Simulation summary

With r2SCAN-D4//ωB97X-D3(BJ), we obtain for the gas-phase dissociative electron attachment e⁻ + SnH2Me → SnH2⁻ + CH3 (remark: not checked against measurements) a thermochemical threshold energy at 0 K of 0.35 eV.
With ωB97M-V//ωB97X-D3(BJ), we obtain for the gas-phase dissociative ionization e⁻ + Ta(NtBu)F2 → TaF2 + NtBu⁺ (rearranged) + 2 e⁻ (remark: not checked against measurements; a ground state's spin is unsure) a thermochemical threshold energy at 0 K of 11.94 eV.
With ωB97M-V//ωB97X-D3(BJ), we obtain for the gas-phase dissociative electron attachment e⁻ + TaCl4(OSiMe3) → TaCl3(OSiMe3)⁻ + Cl (remark: not checked against measurements; far from the other functionals; spin-contaminated) a thermochemical threshold energy at 0 K of 2.20 eV.
Calculations on the gas-phase ion-pair formation e⁻ + CH2=CMeCOOMe → CH3C(CH2)C(O)OCH2⁺ + H⁻ + e⁻ (parent molecule: methyl methacrylate) with ωB97M-V//ωB97X-D3(BJ) (remark: not checked against measurements) yield a thermochemical threshold energy at 0 K of 10.44 eV.
With ωB97M-V//ωB97X-D3(BJ), we obtain for the gas-phase dissociative electron attachment e⁻ + SiMe3(OtBu) → SiMe2(OtBu)⁻ + CH3 (remark: not checked against measurements) a thermochemical threshold energy at 0 K of 2.99 eV.
Calculations on the polar dissociation of an isolated ReO2(NH2) molecule to ReO(NH2)⁺ and O⁻ by electron impact with B2GP-PLYP-D3(BJ)//ωB97X-D3(BJ) (remark: not checked against measurements) yield a thermochemical threshold energy at 0 K of 13.97 eV.
Calculations on the gas-phase dissociative electron attachment e⁻ + BMe(NEtMe) → BMe + NEtMe⁻ with ωB97M-V//ωB97X-D3(BJ) (remark: not checked against measurements) yield a thermochemical threshold energy at 0 K of 3.42 eV.
With CCSD(T)//ωB97X-D3(BJ), we obtain for the gas-phase dissociative electron attachment e⁻ + SnCl(OMe) → SnCl + OCH3⁻ (remark: not checked against measurements) a thermochemical threshold energy at 0 K of 1.99 eV.
Calculations on the gas-phase dissociative ionization e⁻ + WO2Me → WO2 + CH3⁺ + 2 e⁻ with ωB97M-V//ωB97X-D3(BJ) (remark: not checked against measurements; spin-contaminated) yield a thermochemical threshold energy at 0 K of 13.15 eV.
With r2SCAN-D4//ωB97X-D3(BJ), we obtain for the MoClBr + Br⁻ channel of DEA to gaseous MoClBr2 (remark: not checked against measurements) a thermochemical threshold energy at 0 K of 0.12 eV.
Calculations on dissociative electron ionisation of an isolated CHClI2 molecule into CHClI⁺, atomic iodine and 2 outgoing electrons with B2GP-PLYP-D3(BJ)//ωB97X-D3(BJ) (remark: this method's mean absolute error is over its lab check's limit) yield a thermochemical threshold energy at 0 K of 9.82 eV.
With ωB97M-V//ωB97X-D3(BJ), we obtain for the gas-phase ion-pair formation e⁻ + AsH2(SiMe3) → AsH(SiMe3)⁺ (rearranged) + H⁻ + e⁻ (remark: not checked against measurements) a thermochemical threshold energy at 0 K of 9.69 eV.
Calculations on the gas-phase dissociative electron attachment e⁻ + SeH(SiMe3) → SeH + SiMe3⁻ with CCSD(T)//ωB97X-D3(BJ) (remark: not checked against measurements) yield a thermochemical threshold energy at 0 K of 2.60 eV.
Calculations on the gas-phase ion-pair formation e⁻ + AcOMe → CH3OCO⁺ + CH3⁻ + e⁻ (parent molecule: methyl acetate) with B2GP-PLYP-D3(BJ)//ωB97X-D3(BJ) (remark: not checked against measurements) yield a thermochemical threshold energy at 0 K of 11.28 eV.
Calculations on the gas-phase ion-pair formation e⁻ + CoCl2(OH2) → CoCl2⁻ + H2O⁺ + e⁻ with r2SCAN-D4//ωB97X-D3(BJ) (remark: not checked against measurements) yield a thermochemical threshold energy at 0 K of 10.51 eV.
With r2SCAN-D4//ωB97X-D3(BJ), we obtain for the gas-phase dissociative electron attachment e⁻ + Ru(C2Me2)(CO)4 → Ru(C2Me2)(CO)3⁻ + CO (C2Me2: 2-butyne) (remark: not checked against measurements) a thermochemical threshold energy at 0 K of -0.44 eV.
Calculations on the gas-phase ion-pair formation e⁻ + AlH2(NEt2) → AlH(NEt2)⁺ + H⁻ + e⁻ with B2GP-PLYP-D3(BJ)//ωB97X-D3(BJ) (remark: not checked against measurements) yield a thermochemical threshold energy at 0 K of 9.13 eV.
With PBE0-D3(BJ)//ωB97X-D3(BJ), we obtain for the ionizing collision of an electron with a free WCl2Br molecule producing WCl2 + Br⁺ + 2e (remark: not checked against measurements; a ground state's spin is unsure) a thermochemical threshold energy at 0 K of 15.57 eV.
With PBE0-D3(BJ)//ωB97X-D3(BJ), we obtain for the ionizing collision of an electron with a free InHFCl molecule producing InFCl + H⁺ + 2e (remark: not checked against measurements) a thermochemical threshold energy at 0 K of 16.38 eV.
With ωB97M-V//ωB97X-D3(BJ), we obtain for the NbF4 + Cl⁻ channel of DEA to gaseous NbF4Cl (remark: not checked against measurements) a thermochemical threshold energy at 0 K of -0.06 eV.
With r2SCAN-D4//ωB97X-D3(BJ), we obtain for dissociative electron ionisation of an isolated MoO2I molecule into MoO2⁺, atomic iodine and 2 outgoing electrons (remark: not checked against measurements) a thermochemical threshold energy at 0 K of 11.92 eV.
Calculations on the electron-induced heterolytic cleavage Si3Cl8 → SiCl3SiClSiCl3⁺ + Cl⁻ with isomerization of the cation in the gas phase (parent molecule: octachlorotrisilane) with PBE0-D3(BJ)//ωB97X-D3(BJ) (remark: not checked against measurements) yield a thermochemical threshold energy at 0 K of 8.39 eV.
Calculations on dissociative electron ionisation of an isolated AlH(NCO) molecule into Al(NCO)⁺, atomic hydrogen and 2 outgoing electrons with CCSD(T)//ωB97X-D3(BJ) (remark: not checked against measurements) yield a thermochemical threshold energy at 0 K of 10.69 eV.
With PBE0-D3(BJ)//ωB97X-D3(BJ), we obtain for the gas-phase dissociative ionization e⁻ + tBuCOOH → (CH3)3CCO⁺ + OH + 2 e⁻ (parent molecule: pivalic acid) a thermochemical threshold energy at 0 K of 11.05 eV.
With B2GP-PLYP-D3(BJ)//ωB97X-D3(BJ), we obtain for the polar dissociation of an isolated IrO2Br2 molecule to IrO2Br⁺ and Br⁻ by electron impact (remark: not checked against measurements; spin-contaminated) a thermochemical threshold energy at 0 K of 7.38 eV.
Calculations on dissociative electron ionisation of an isolated RuH(PF3)3 molecule into RuH(PF3)2⁺, neutral PF3 and 2 outgoing electrons with r2SCAN-D4//ωB97X-D3(BJ) (remark: not checked against measurements) yield a thermochemical threshold energy at 0 K of 8.90 eV.
With B2GP-PLYP-D3(BJ)//ωB97X-D3(BJ), we obtain for the gas-phase ion-pair formation e⁻ + GaCl → Ga⁺ + Cl⁻ + e⁻ (remark: not checked against measurements) a thermochemical threshold energy at 0 K of 7.18 eV.
With CCSD(T)//ωB97X-D3(BJ), we obtain for the dissociative attachment process e + COS → O + CS⁻ in the gas phase (remark: not checked against measurements) a thermochemical threshold energy at 0 K of 6.78 eV.
With B2GP-PLYP-D3(BJ)//ωB97X-D3(BJ), we obtain for the gas-phase dissociative electron attachment e⁻ + MoO2(NH2)2 → MoO(NH2)2 + O⁻ (remark: not checked against measurements; a ground state's spin is unsure) a thermochemical threshold energy at 0 K of 5.56 eV.
With PBE0-D3(BJ)//ωB97X-D3(BJ), we obtain for the gas-phase dissociative electron attachment e⁻ + SiH(NHtBu) → Si(NHtBu)⁻ + H (remark: not checked against measurements; a ground state's spin is unsure) a thermochemical threshold energy at 0 K of 2.90 eV.
Calculations on the gas-phase dissociative electron attachment e⁻ + Mo(O)MeCl → Mo(O)Me + Cl⁻ with B2GP-PLYP-D3(BJ)//ωB97X-D3(BJ) (remark: not checked against measurements) yield a thermochemical threshold energy at 0 K of 1.20 eV.
Calculations on the electron-induced cleavage of a free HfF(OH)2 molecule into neutral HfF(OH), the OH⁺ fragment ion and 2 outgoing electrons with CCSD(T)//ωB97X-D3(BJ) (remark: not checked against measurements) yield a thermochemical threshold energy at 0 K of 18.28 eV.